{"formula": "Nb2CrSi2", "sg": "P4/mbm", "xc": "DFT-r2SCAN", "nearest-neighbour spacing d(Si–Si) [Å]": 2.38, "shortest Cr–Si distance [Å]": 2.55, "shortest Nb–Si distance [Å]": 2.56}
{"formula": "LaTi2Sn", "sg": "Cmcm", "xc": "DFT-r2SCAN", "nearest-neighbour spacing d(Ti–Ti) [Å]": 2.80, "shortest Ti–Sn distance [Å]": 2.93, "shortest La–Sn distance [Å]": 3.25}
{"formula": "CoPa2S6", "sg": "P21/c", "xc": "DFT-r2SCAN", "shortest Co–S distance [Å]": 2.27, "shortest Pa–S distance [Å]": 2.64}
{"formula": "K2CaYbSb2", "sg": "P-4m2", "xc": "r²SCAN+rVV10", "shortest Ca–Sb distance [Å]": 3.13, "shortest Yb–Sb distance [Å]": 3.13, "shortest K–Sb distance [Å]": 3.53}
{"formula": "CaAgGa", "sg": "Pnma", "xc": "DFT-r2SCAN", "shortest Ag–Ga distance [Å]": 2.67, "shortest Ca–Ag distance [Å]": 3.14}
{"formula": "Sc3C2Br", "sg": "P63/mmc", "xc": "DFT-r2SCAN", "shortest Sc–C distance [Å]": 2.22, "shortest Sc–Br distance [Å]": 2.95}
{"formula": "BaYNiSe3", "sg": "Cmcm", "xc": "r²SCAN+rVV10", "shortest Ni–Se distance [Å]": 2.44, "shortest Y–Se distance [Å]": 2.80, "shortest Ba–Se distance [Å]": 3.23}
{"formula": "CaLa4Mg", "sg": "P4/mmm", "xc": "DFT-r2SCAN", "shortest La–Mg distance [Å]": 3.48, "nearest-neighbour spacing d(La–La) [Å]": 3.70, "nearest-neighbour spacing d(Ca–Ca) [Å]": 3.84}
{"formula": "Fe2Rh", "sg": "Cmcm", "xc": "DFT-r2SCAN", "nearest-neighbour spacing d(Fe–Fe) [Å]": 2.51, "shortest Fe–Rh distance [Å]": 2.56}
{"formula": "Cu10Si3", "sg": "P63/m", "xc": "DFT-r2SCAN", "nearest-neighbour spacing d(Cu–Cu) [Å]": 2.35, "shortest Cu–Si distance [Å]": 2.43}
{"formula": "calcium ruthenium trioxide (CaRuO3)", "sg": "I4/mcm", "xc": "DFT-r2SCAN", "shortest Ru–O distance [Å]": 1.97, "shortest Ca–O distance [Å]": 2.41}
{"formula": "Ca2Mn2Si4O11(OH)4·2H2O", "sg": "C2", "xc": "r²SCAN+U", "shortest H–O distance [Å]": 0.97, "shortest Si–O distance [Å]": 1.60, "shortest Mn–O distance [Å]": 1.92, "shortest Ca–O distance [Å]": 2.35}
{"formula": "AgTeO4", "sg": "P2/m", "xc": "r²SCAN+rVV10", "shortest Te–O distance [Å]": 1.90, "shortest Ag–O distance [Å]": 2.10}
{"formula": "Sc4Co3Ga16", "sg": "P4/mmm", "xc": "DFT-r2SCAN", "shortest Co–Ga distance [Å]": 2.31, "nearest-neighbour spacing d(Ga–Ga) [Å]": 2.56, "shortest Sc–Ga distance [Å]": 2.87}
{"formula": "RaAl2Sb2O7", "sg": "R32", "xc": "DFT-r2SCAN", "shortest Al–O distance [Å]": 1.71, "shortest Sb–O distance [Å]": 1.95, "shortest Ra–O distance [Å]": 2.88}
{"formula": "Ti6Sn2C", "sg": "Fm-3m", "xc": "DFT-r2SCAN", "shortest Ti–C distance [Å]": 2.14, "shortest Ti–Sn distance [Å]": 2.96}
{"formula": "NaCa3(CO3)4", "sg": "R32", "xc": "DFT-r2SCAN", "shortest C–O distance [Å]": 1.28, "shortest Ca–O distance [Å]": 2.31, "shortest Na–O distance [Å]": 2.56}
{"formula": "K2NaVI6", "sg": "R-3", "xc": "r²SCAN+U+rVV10", "shortest V–I distance [Å]": 2.79, "shortest Na–I distance [Å]": 3.13, "shortest K–I distance [Å]": 3.47}
{"formula": "Na2ZnCoF6", "sg": "P21/c", "xc": "r²SCAN+U", "shortest Zn–F distance [Å]": 2.02, "shortest Co–F distance [Å]": 2.04, "shortest Na–F distance [Å]": 2.27}
{"formula": "Zr2AgAl", "sg": "Pmmm", "xc": "DFT-r2SCAN", "nearest-neighbour spacing d(Zr–Zr) [Å]": 2.87, "shortest Ag–Al distance [Å]": 2.90}
{"formula": "La3Rh4Bi2Sb2", "sg": "P-3m1", "xc": "DFT-r2SCAN", "shortest Rh–Sb distance [Å]": 2.71, "shortest Rh–Bi distance [Å]": 2.76, "shortest La–Rh distance [Å]": 3.02}
{"formula": "K4TlI5", "sg": "I4/mmm", "xc": "r²SCAN+rVV10", "shortest K–I distance [Å]": 3.48, "shortest Tl–I distance [Å]": 3.50}
{"formula": "Ba3SrAs3", "sg": "P213", "xc": "r²SCAN+rVV10", "shortest Sr–As distance [Å]": 3.21, "shortest Ba–As distance [Å]": 3.25}
{"formula": "GaCrIrO6", "sg": "P42nm", "xc": "r²SCAN+U", "shortest Ir–O distance [Å]": 1.91, "shortest Cr–O distance [Å]": 1.92, "shortest Ga–O distance [Å]": 1.95}
{"formula": "Ca2AgF6", "sg": "P-1", "xc": "DFT-r2SCAN", "shortest Ag–F distance [Å]": 2.13, "shortest Ca–F distance [Å]": 2.24}
{"formula": "La8CoRh2Cu", "sg": "P2/m", "xc": "DFT-r2SCAN", "shortest La–Co distance [Å]": 2.69, "shortest La–Rh distance [Å]": 2.81, "shortest La–Cu distance [Å]": 2.93}
{"formula": "Tl2TiCl2F4", "sg": "C2/m", "xc": "DFT-r2SCAN", "shortest Ti–F distance [Å]": 1.85, "shortest Ti–Cl distance [Å]": 2.42, "shortest Tl–F distance [Å]": 2.94}
{"formula": "Ni3Ir", "sg": "C2/m", "xc": "DFT-r2SCAN", "nearest-neighbour spacing d(Ni–Ni) [Å]": 2.50, "shortest Ni–Ir distance [Å]": 2.53}
{"formula": "RuRhPt6", "sg": "C2/m", "xc": "DFT-r2SCAN", "shortest Ru–Pt distance [Å]": 2.74, "nearest-neighbour spacing d(Pt–Pt) [Å]": 2.75, "shortest Rh–Pt distance [Å]": 2.76}
{"formula": "NaBaAg2Te4", "sg": "I4mm", "xc": "r²SCAN+rVV10", "shortest Ag–Te distance [Å]": 2.84, "nearest-neighbour spacing d(Te–Te) [Å]": 3.17, "shortest Na–Te distance [Å]": 3.33, "shortest Ba–Te distance [Å]": 3.43}
{"formula": "C14H13NO7", "sg": "P21", "xc": "r²SCAN+rVV10", "shortest C–H distance [Å]": 1.08, "shortest C–O distance [Å]": 1.21, "shortest O–N distance [Å]": 1.23, "nearest-neighbour spacing d(C–C) [Å]": 1.35}
{"formula": "LiBaGaSb2", "sg": "I-4m2", "xc": "r²SCAN+rVV10", "shortest Ga–Sb distance [Å]": 2.76, "shortest Li–Sb distance [Å]": 2.76, "shortest Ba–Sb distance [Å]": 3.64}